Computed values

We ran r2SCAN on HSE06 geometries on the Va_C–Ti_Si pair in 4H-silicon carbide (4H polytype, charge -1, spin 1/2, on the hexagonal site of C and the quasi-cubic site of Si, about Cs symmetry, nucleus: Ti with 3 C at 2.07 to 2.19 Å and 1 Si at 2.63 Å, part of the defect and with the most spin) (remark: transition-metal guests' couplings missed their lab check; much of the isotropic part may be the PAW potential's error; the orbital term is left out, and may be large; in a test radical the isotropic part was over 25% off the all-electron value) and found that its isotropic part of the ⁴⁷Ti hyperfine tensor is -7.27 MHz.
We ran LAK on r2SCAN geometries on an In atom (bonded to 6 O; to 5 O without the defect; 2.75 Å from the defect) at interstitial H (charge -1; as a hydroxyl; nearest metals Zn at 2.3 Å, Zn at 2.4 Å, In at 2.5 Å, In at 2.7 Å and In at 3.3 Å) in amorphous In-Ga-Zn oxide (In:Ga:Zn = 2:1:2) (remark: such values missed their lab check, which had only other elements; a learned potential made the glass; metals trap two of the electrons, and in HSE06 such forms are almost never as stable as charge +1; includes a lasting rearrangement of the glass) and found that its ¹¹⁵In NQCC (C_Q) is 180 MHz.
When InMe3 adsorbed on hydroxylated wurtzite ZnO(10-10), with 3.0 terminal OH, 3.0 bridging OH and 3.0 H2O per nm² (coverage 0.75 per nm², intact) is calculated with r2SCAN+rVV10 (remark: not checked against measurements; a bond of the surface opens), the adsorption energy E_ads (negative = exothermic) is -1.07 eV.
We ran r2SCAN on the Σ25 (430)[001] symmetric tilt grain boundary in CsCl-type NiAl (remark: not checked against measurements; may depend on the cell's size) and found that its work of separation into two free surfaces is 2.95 J/m2.
When a Zn atom (bonded to 4 O at 1.93 to 2.08 Å) in a-InGaZnO4 (low density, 4.75 g/cc) (defect-free, quenched sample 1) is calculated with HSE06 on r2SCAN geometries (remark: such values missed their lab check; a learned potential made the glass), the electric quadrupole interaction constant C_Q(⁶⁷Zn) is 23.5 MHz.
When the gas-phase reaction Li(thd) → Li + thd (thd: 2,2,6,6-tetramethyl-3,5-heptanedionato) is calculated with a collision-limit estimate on ωB97M-V//PBE0-D3(BJ) (remark: not checked against measurements), the log₁₀ of the upper-bound high-pressure-limit rate coefficient in s⁻¹ at 200 °C is -36.1, the log₁₀ of the upper-bound high-pressure-limit rate coefficient in s⁻¹ at 300 °C is -26.7 and the log₁₀ of the upper-bound high-pressure-limit rate coefficient in s⁻¹ at 400 °C is -20.0.
When a full inhibitor layer of isopropanol (bound by iPrOH → C3H7O* + ½ H2) on bare (110) face of molybdenum (1.54 nm² cell, 3.9 molecules per nm²) is calculated with r2SCAN+rVV10 (remark: the full layer's count is a toss-up), the average length of the O–Mo bonds anchoring the molecules to the surface is 2.21 Å, the mean Bader charge of the largest adsorbed fragment of a molecule is -0.70 e and the inhibitor-induced change in the dipole moment of the cell, relative to the uninhibited surface, positive if its positive end points away from the surface is 1.82 e Å.
We ran r2SCAN on tungsten in Im-3m, cubic (in shear on (110) along [1-11], other stresses relaxed) and found that its shortest interatomic distance d(W–W) at the highest stress for pairs that were neighbours before straining is 2.67 Å and its longest W–W bond length at peak stress (bonds as defined in the unstrained crystal) is 3.43 Å.
We ran r2SCAN+rVV10 on a C atom (in C7H11HfO2; bonded to 3 H and O) of the adsorbed product of the step O-Hf(MeCp)2(OMe)* + H2O → O-Hf(MeCp)(OH)(OMe)* + MeCpH (earlier: Hf(MeCp)2Me(OMe) binds at O-H and loses Me as CH4) on (101) face of alpha-cristobalite SiO2 carrying 4.9 hydroxyls per square nanometre as single silanols (coverage 0.61 per nm²) (remark: the product may have lower forms) and found that its bond distance R(C–H) is 1.09 Å, its bond distance R(C–O) is 1.41 Å and its vertical distance above the highest heavy atom of the adsorbate-free surface is 1.9 Å.
When the reaction chain-C6* → 2 CCC* on Si-terminated TaSi2(10-12) (chain-C6: a chain of bare carbon atoms) is calculated with r2SCAN+rVV10//rev-vdW-DF2 (remark: the same calculation in rev-vdW-DF2 missed its lab check; the surface itself rearranges; a much lower path may exist), the forward barrier E_a,fwd, referenced to the adsorbed reactant is 1.60 eV.
When the gas-phase dissociation Ru(EtCp)Et(CO)2⁺ → Ru(EtCp)Et(CO)⁺ + CO is calculated with ωB97M-V//ωB97X-D3(BJ) (remark: not checked against measurements), the energy change on dissociation at 0 K is 0.82 eV.
We ran CCSD(T)//ωB97X-D3(BJ) on the gas-phase ion-pair formation e⁻ + nPrCHO → CH3CH2CHCHO⁺ (rearranged) + H⁻ + e⁻ (parent molecule: butanal) (remark: not checked against measurements) and found that its thermochemical threshold E_th(0 K) is 10.01 eV.